Formula, Space group, Case, Method, Remark, E_form [eV]
PtRh2Zr5, "Fmmm, #69", "neutral interstitial B atom (B_i), 32-site supercell, all Δμ = 0 relative to the elemental phases", PBEsol, -, -0.2
V3NbTa4C4, "P3m1, #156", "neutral vacancy on the Ta sublattice (v_Ta) (site 3 of 4), 48-site supercell, all Δμ = 0 relative to the elemental phases", PBEsol, -, 5.3
PtFeHf4, "P4/mcc, #124", "neutral vacancy on the Pt sublattice (V_Pt), 24-site supercell, all Δμ = 0 relative to the elemental phases", r2SCAN, -, 3.6
Mo5Ag2, I4/mmm, "neutral Mo-on-Ag antisite, 35-atom cell, Ag-rich", r2SCAN, -, -1.2
Cd5MgSe2Te4, "P3m1, #156", "neutral vacancy on the Se sublattice (V_Se) (site 2 of 2), 36-site supercell, all Δμ = 0 relative to the elemental phases", HSE06, doubtful: it includes the strain energy of another functional's geometry, 3.2
Bi3PS3, "P21/m, #11", "neutral vacancy on the Bi sublattice (V_Bi) (next to 3 P and 3 S), 28-site supercell, all Δμ = 0 relative to the elemental phases", PBEsol, -, 3.1
SrIr2Si2, I4/mmm, "neutral Si-on-Ir antisite, 45-atom cell, from the pure elements", LDA, doubtful: it includes the strain energy of another functional's geometry, 2.5
Pd3PtTe8, "C2/m, #12", "neutral antisite Pt on the Pd sublattice (Pt_Pd) (site 2 of 2), 36-site supercell, all Δμ = 0 relative to the elemental phases", PBEsol, -, -0.1
ZnAu2Mg4, "R-3m, #166", "neutral vacancy on the Au sublattice (V_Au), 28-site supercell, all Δμ = 0 relative to the elemental phases", r²SCAN+D3(BJ), -, 2.2
NbTa3K4O12, "Im-3m, #229", "neutral vacancy on the O sublattice (V_O) (next to 2 Ta), 40-site supercell, all Δμ = 0 relative to the elemental phases", LDA, doubtful: it includes the strain energy of another functional's geometry, 6.3
Ni4MgP2, "P42/mnm, #136", "neutral antisite P on the Ni sublattice (P_Ni), 28-site supercell, all Δμ = 0 relative to the elemental phases", r2SCAN, -, 1.6
Ni7Ti, "P-6m2, #187", "neutral vacancy on the Ni sublattice (V_Ni) (site 2 of 3), 24-site supercell, μ_Ni at the Ni-rich limit", PBEsol, -, 1.6
Zn3CuAu2Sc3, "P31m, #157", "neutral antisite Sc on the Au sublattice (Sc_Au), 27-site supercell, all Δμ = 0 relative to the elemental phases", r2SCAN, -, 3.0
InHS, P-1, "neutral Li interstitial, 24-atom cell, from the pure elements", vdW-DF-cx, doubtful: it includes the strain energy of another functional's geometry, -0.7
TaRb2SCl5, "I4mm, #107", "neutral vacancy on the Rb sublattice (V_Rb), 36-site supercell, all Δμ = 0 relative to the elemental phases", PBEsol, -, 4.7
Zr2Ru3PdSi3, Amm2, "neutral Zr vacancy, 36-atom cell, from the pure elements", HSE06, doubtful: it includes the strain energy of another functional's geometry, 3.7